compound & space group & theory & remark & total-energy difference E − E_P6/mmm [meV/atom] \\
\hline
SrPt$_{2}$Zn$_{3}$ & Cmcm & vdW-DF-C09 & doubtful: it includes the strain energy of another functional's geometry & 24.29 \\